First-principles data

Al3BP3As (Pmm2), +0.5% biaxial strain in the (001) plane; PET-OMat-S (machine-learned potential); energy difference ΔE with respect to the unstrained lattice: 0.440 meV/atom; half-trace of the in-plane stress tensor (compression negative): 0.741 GPa